Relaxed structures from a DFT study of the reaction InCl(g) → InCl* (adsorption of a growth species) on clean GaAs(110)

They can include metastable forms and reference structures, such as a clean host or a free molecule. Learned potentials proposed many of the starting structures, and made any amorphous part.

A slab (As30ClGa30H12In), relaxed in r2SCAN+rVV10 with the first 24 atoms held:
74
Lattice="11.9806 0 0 0 11.2954 0 0 0 25" pbc="T T F"
H 0 0.529 6.033
H 3.994 0.529 6.033
H 7.987 0.529 6.033
H 1.997 3.73 6
H 5.99 3.73 6
H 9.984 3.73 6
H 0 6.176 6.033
H 3.994 6.176 6.033
H 7.987 6.176 6.033
H 1.997 9.378 6
H 5.99 9.378 6
H 9.984 9.378 6
As 0 1.412 7.282
As 3.994 1.412 7.282
As 7.987 1.412 7.282
Ga 1.997 2.824 7.282
Ga 5.99 2.824 7.282
Ga 9.984 2.824 7.282
As 0 7.06 7.282
As 3.994 7.06 7.282
As 7.987 7.06 7.282
Ga 1.997 8.472 7.282
Ga 5.99 8.472 7.282
Ga 9.984 8.472 7.282
Ga 3.998 5.574 9.242
Ga 7.989 5.579 9.249
Ga 11.975 5.575 9.246
Ga 3.998 11.214 9.231
Ga 7.984 11.22 9.241
Ga 11.979 11.216 9.24
As 1.994 4.167 9.284
As 5.995 4.163 9.291
As 9.982 4.159 9.296
As 1.995 9.806 9.293
As 5.993 9.802 9.297
As 9.981 9.806 9.295
As 3.992 1.337 11.238
Ga 1.979 2.74 11.246
As 7.991 1.308 11.273
As 11.974 1.308 11.267
Ga 6.005 2.738 11.257
Ga 9.983 2.742 11.268
As 4.003 6.962 11.26
As 7.985 6.962 11.28
As 11.971 6.968 11.271
Ga 2 8.367 11.253
Ga 5.995 8.391 11.275
Ga 9.976 8.391 11.27
As 1.989 4.207 13.214
As 5.992 4.179 13.249
As 1.999 9.789 13.249
Ga 4.01 11.209 13.236
As 9.978 4.188 13.258
Ga 3.996 5.62 13.337
As 5.987 9.773 13.278
As 9.98 9.81 13.279
Ga 0.007 11.219 13.324
Ga 7.964 11.214 13.329
Ga 7.984 5.627 13.372
Ga 11.972 5.625 13.351
Ga 1.902 2.401 14.769
Ga 6.094 2.359 14.816
Ga 9.975 2.351 14.809
Ga 9.969 7.977 14.862
Ga 2.01 8.033 14.964
Ga 5.983 8.155 15.128
As 3.967 1.272 15.349
As 8.018 1.117 15.511
As 11.972 1.149 15.486
As 4.004 6.749 15.478
As 7.98 6.798 15.521
As 11.978 6.806 15.519
In 3.187 10.146 16.604
Cl 5.79 9.613 16.98

A slab (As30ClGa30H12In), relaxed in r2SCAN+rVV10 with the first 24 atoms held:
74
Lattice="11.9806 0 0 0 11.2954 0 0 0 25" pbc="T T F"
H 0 0.529 6.033
H 3.994 0.529 6.033
H 7.987 0.529 6.033
H 1.997 3.73 6
H 5.99 3.73 6
H 9.984 3.73 6
H 0 6.176 6.033
H 3.994 6.176 6.033
H 7.987 6.176 6.033
H 1.997 9.378 6
H 5.99 9.378 6
H 9.984 9.378 6
As 0 1.412 7.282
As 3.994 1.412 7.282
As 7.987 1.412 7.282
Ga 1.997 2.824 7.282
Ga 5.99 2.824 7.282
Ga 9.984 2.824 7.282
As 0 7.06 7.282
As 3.994 7.06 7.282
As 7.987 7.06 7.282
Ga 1.997 8.472 7.282
Ga 5.99 8.472 7.282
Ga 9.984 8.472 7.282
Ga 0 5.578 9.247
Ga 3.985 5.573 9.244
Ga 7.996 5.573 9.244
Ga 0 11.224 9.246
Ga 3.994 11.216 9.235
Ga 7.986 11.215 9.235
As 1.992 4.16 9.295
As 5.99 4.173 9.284
As 9.989 4.16 9.295
As 1.993 9.805 9.299
As 5.99 9.803 9.283
As 9.988 9.805 9.299
As 3.994 1.335 11.244
As 7.986 1.335 11.244
Ga 5.991 8.351 11.226
As 0 1.325 11.275
Ga 1.997 2.749 11.273
Ga 9.983 2.749 11.273
Ga 5.99 2.762 11.254
As 0 6.939 11.291
As 3.982 6.953 11.272
As 7.999 6.953 11.272
Ga 1.991 8.377 11.268
Ga 9.99 8.377 11.269
As 5.99 4.237 13.236
As 5.991 9.763 13.179
Ga 4.03 11.205 13.248
Ga 7.951 11.206 13.248
As 2.027 4.159 13.296
As 9.953 4.159 13.295
As 2.005 9.814 13.262
As 9.976 9.814 13.262
Ga 0 11.218 13.313
Ga 0 5.561 13.371
Ga 3.996 5.665 13.396
Ga 7.985 5.665 13.397
Ga 5.99 2.412 14.77
Ga 1.961 2.308 14.85
Ga 10.018 2.308 14.85
Ga 2.007 7.989 14.854
Ga 9.975 7.988 14.853
Ga 5.99 8.313 15.146
As 4.049 1.141 15.412
As 7.931 1.14 15.412
As -0.001 1.074 15.521
As 0 6.804 15.497
As 4.022 6.871 15.532
As 7.959 6.872 15.533
In 5.986 10.496 16.776
Cl 5.987 0.294 18.868
